[r2SCAN] Ru self-diffusion along the coincidence interface of Ru(0001) with N-terminated WC-type TaN(0001), 16:13 heterointerface supercell, azimuthal angle 13.9°, misfit strain of 2.2% and 2.2% accommodated in TaN (remark: this method missed its lab check; an idealized interface): activation energy including any defect formation (along [2-1-10]) = 2.40 eV, activation energy including any defect formation (along [01-10]) = 2.40 eV, activation energy in the easiest direction minus the bulk's = -2.86 eV
[r2SCAN] Ti self-diffusion in bulk hcp Ti (remark: this method missed its lab check): activation energy including any defect formation = 2.85 eV
[PBEsol] self-diffusion along the Σ9 (221) symmetric [1-10] tilt boundary of an fcc Al bicrystal (remark: the same calculation in r2SCAN missed its lab check): activation energy including any defect formation (along [1-10]) = 0.75 eV, activation energy including any defect formation (along [11-4]) = 0.75 eV, activation energy in the easiest direction minus the bulk's = -0.64 eV
[RPBE] Cl diffusion in bulk Mo (remark: the same calculation in r2SCAN missed its lab check): activation energy including any defect formation = 2.99 eV
[r2SCAN] Ru self-diffusion along the (10-12)[1-210] STGB in hcp Ru (remark: this method missed its lab check): activation energy including any defect formation (along [1-210]) = 3.65 eV, activation energy including any defect formation (along [10-1-1]) = 4.13 eV
[RPBE] C diffusion along the coincidence interface of Rh(111) with O-terminated α-quartz SiO2(0001), 13:4 heterointerface supercell, azimuthal angle 13.9°, misfit strain of -1.5% and -1.5% accommodated in SiO2 (remark: the same calculation in r2SCAN missed its lab check; an idealized interface): activation energy including any defect formation (along [-101]) = 1.39 eV, activation energy including any defect formation (along [1-21]) = 1.39 eV, activation energy in the easiest direction minus the bulk's = -0.15 eV, activation energy in the easiest direction minus the bulk's, plus the segregation energy = -1.02 eV
[RPBE] Ag diffusion within the Σ5 symmetric tilt grain boundary with (310) boundary plane and [001] tilt axis in fcc Cu (remark: the same calculation in r2SCAN missed its lab check; may depend on the cell's width): activation energy including any defect formation (along [001]) = 1.34 eV, activation energy including any defect formation (along [1-30]) = 1.40 eV, activation energy in the easiest direction minus the bulk's = -0.22 eV, activation energy in the easiest direction minus the bulk's, plus the segregation energy = -0.88 eV
[RPBE] Ta self-diffusion along the Σ5 (310)[001] symmetric tilt grain boundary in bcc Ta (remark: the same calculation in r2SCAN missed its lab check): activation energy including any defect formation (along [001]) = 1.74 eV, activation energy including any defect formation (along [1-30]) = 1.74 eV, activation energy in the easiest direction minus the bulk's = -1.84 eV
[r2SCAN] transgranular (lattice) diffusion of Ga in fcc Au (remark: this method missed its lab check): activation energy including any defect formation = 0.63 eV
[PBEsol] migration of manganese in the plane of the coincidence interface between Cu(111) and the N-terminated (111) face of TiN, 4:3 heterointerface supercell, azimuthal angle 30°, misfit strain of -2.4% and -2.4% accommodated in TiN (remark: the same calculation in r2SCAN missed its lab check; an idealized interface): activation energy including any defect formation (along [-101]) = 1.45 eV, activation energy including any defect formation (along [1-21]) = 1.45 eV, activation energy in the easiest direction minus the bulk's = -0.58 eV, activation energy in the easiest direction minus the bulk's, plus the segregation energy = -1.37 eV
[PBEsol] oxygen grain boundary diffusion in fcc rhodium at the Σ9 (114)[1-10] symmetric tilt GB (remark: the same calculation in r2SCAN missed its lab check): activation energy including any defect formation (along [1-10]) = 1.00 eV, activation energy including any defect formation (along [22-1]) = 1.72 eV, activation energy in the easiest direction minus the bulk's = -0.48 eV, activation energy in the easiest direction minus the bulk's, plus the segregation energy = -1.78 eV
[r2SCAN] diffusion of carbon along the Σ3 (112)[1-10] symmetrical tilt grain boundary in body-centered cubic tungsten (remark: this method missed its lab check): activation energy including any defect formation (along [1-10]) = 2.50 eV, activation energy including any defect formation (along [11-1]) = 2.72 eV, activation energy in the easiest direction minus the bulk's = 0.89 eV, activation energy in the easiest direction minus the bulk's, plus the segregation energy = -0.80 eV
[r2SCAN+rVV10] Cu self-diffusion along the coherent interface of Cu(111) with two sheets of h-BN, 1:1 heterointerface supercell, azimuthal angle 0°, misfit strain of 0.7% and 0.7% accommodated in BN (remark: the same calculation in r2SCAN missed its lab check; an idealized interface): activation energy including any defect formation (along [-101]) = 1.46 eV, activation energy including any defect formation (along [1-21]) = 1.46 eV, activation energy in the easiest direction minus the bulk's = -0.62 eV
[RPBE] Ir self-diffusion along the Σ3 (112)[1-10] symmetric tilt grain boundary in fcc Ir (remark: the same calculation in r2SCAN missed its lab check): activation energy including any defect formation (along [1-10]) = 2.83 eV, activation energy including any defect formation (along [11-1]) = 2.46 eV, activation energy in the easiest direction minus the bulk's = -1.61 eV
[PBEsol] S diffusion within the Σ5 symmetric tilt grain boundary with (210) boundary plane and [001] tilt axis in fcc Ag (remark: the same calculation in r2SCAN missed its lab check; may depend on the cell's width): activation energy including any defect formation (along [001]) = 0.74 eV, activation energy in the easiest direction minus the bulk's = -0.74 eV, activation energy in the easiest direction minus the bulk's, plus the segregation energy = -1.39 eV
[r2SCAN+rVV10] Rh self-diffusion along the coincidence interface of Rh(111) with two sheets of graphene, commensurate 13:16 surface cells, θ = 13.9°, ε(graphene) = -1.6%, -1.6% (remark: the same calculation in r2SCAN missed its lab check; an idealized interface): activation energy including any defect formation (along [-101]) = 2.04 eV, activation energy including any defect formation (along [1-21]) = 2.04 eV, activation energy in the easiest direction minus the bulk's = -1.89 eV
[r2SCAN] C diffusion along the coincidence interface of Rh(111) with Al-terminated α-Al2O3(0001), matched at 3:1 surface cells, rotated by 30°, Al2O3 strained by -2.2% and -2.2% (remark: this method missed its lab check; an idealized interface; the cell's two interfaces act on each other across the thin layer): activation energy including any defect formation (along [-101]) = 1.24 eV, activation energy including any defect formation (along [1-21]) = 1.24 eV, activation energy in the easiest direction minus the bulk's = -0.37 eV, activation energy in the easiest direction minus the bulk's, plus the segregation energy = -0.23 eV
[RPBE] Rh self-diffusion along the coincidence interface of Rh(111) with β-Si3N4(0001), matched at 25:3 surface cells, rotated by 30°, Si3N4 strained by 2% and 2% (remark: the same calculation in r2SCAN missed its lab check; an idealized interface): activation energy including any defect formation (along [-101]) = 1.80 eV, activation energy including any defect formation (along [1-21]) = 1.80 eV, activation energy in the easiest direction minus the bulk's = -1.64 eV
[r2SCAN] Mo self-diffusion along the coincidence interface of Mo(110) with N-terminated WC-type TaN(0001), 15:14 heterointerface supercell, azimuthal angle 0.4°, misfit strain of 1.4% and -0.7% accommodated in TaN (remark: this method missed its lab check; an idealized interface): activation energy including any defect formation (along [-111]) = 4.25 eV, activation energy including any defect formation (along [1-12]) = 3.42 eV
[RPBE] Ru self-diffusion along the coincidence interface of Ru(0001) with Si-terminated 3C-SiC(111), 4:3 heterointerface supercell, azimuthal angle 30°, misfit strain of 1.4% and 1.4% accommodated in SiC (remark: the same calculation in r2SCAN missed its lab check; an idealized interface): activation energy including any defect formation (along [2-1-10]) = 3.38 eV, activation energy including any defect formation (along [01-10]) = 3.38 eV, activation energy in the easiest direction minus the bulk's = -1.52 eV